Computed values

r²SCAN gives Ba<sub>2</sub>Ag<sub>2</sub>SO<sub>3</sub> (space group Fmmm) a ΔE<sub>f</sub> of -1.40 eV/atom.

r²SCAN predicts that HfVTi<sub>2</sub>N<sub>4</sub> (space group Pmm2) has a ΔE<sub>f</sub> of -1.63 eV/atom.

GGA-PBEsol gives L12 VNi<sub>3</sub> a ΔE<sub>f</sub> of -0.18 eV/atom.

r2SCAN+SOC predicts that WMoPt2 (space group Pmm2) (remark: doubtful: it includes the strain energy of another functional's geometry) has a ΔE<sub>f</sub> of -0.27 eV/atom.

MACE-MPA-0 (machine-learned potential) gives Rb4HClBr2 (space group P2/m) a ΔE<sub>f</sub> of -1.50 eV/atom.

SCAN predicts that AgCuTlInTe<sub>4</sub> (space group I-4) (remark: doubtful: it includes the strain energy of another functional's geometry) has a ΔE<sub>f</sub> of -0.21 eV/atom.

GGA-PBEsol predicts that Cd<sub>2</sub>Hg<sub>2</sub>SSe<sub>2</sub>Te (space group Amm2) has a ΔE<sub>f</sub> of -0.34 eV/atom.

r²SCAN predicts that In5GaP4Sb2 (space group C222) has a ΔE<sub>f</sub> of -0.29 eV/atom.

optPBE-vdW predicts that Pb2Zn2Se3Te (space group Cm) (remark: doubtful: it includes the strain energy of another functional's geometry) has a ΔE<sub>f</sub> of -0.50 eV/atom.

DFT-LDA gives Ni<sub>6</sub>InSb (space group P-6m2) a ΔE<sub>f</sub> of -0.18 eV/atom.

r2SCAN+D3(BJ)+SOC gives Y<sub>4</sub>CuZn (space group P4/mmm) a ΔE<sub>f</sub> of -0.18 eV/atom.

r²SCAN gives LaLu<sub>3</sub>S<sub>4</sub>F<sub>4</sub> (space group Imm2) a ΔE<sub>f</sub> of -3.21 eV/atom.

r²SCAN gives Cs4Na4PoTe3 (space group I4mm) a ΔE<sub>f</sub> of -1.21 eV/atom.

RPA@PBEsol gives Ti<sub>3</sub>CrN<sub>4</sub> (space group Pm-3m) (remark: doubtful: it includes the strain energy of another functional's geometry) a ΔE<sub>f</sub> of -1.43 eV/atom.

As measured, BaSeO4 (Pnma) has a formation enthalpy of -280 kcal/mol (298 K). vdW-DF-cx predicts that BaSeO4 (space group I41/amd) (remark: doubtful: it includes the strain energy of another functional's geometry) has a ΔE<sub>f</sub> of -1.76 eV/atom.

MACE-MPA-0 (machine-learned potential) gives Bi<sub>2</sub>TeO<sub>6</sub> (space group Ccce) a ΔE<sub>f</sub> of -1.28 eV/atom.